r2SCAN meta-GGA gives Ge1 In1 Sb1 Te4 (R3m) (remark: doubtful) a DOS near EF (about ±0.2 eV) of 0.594 states/eV per atom.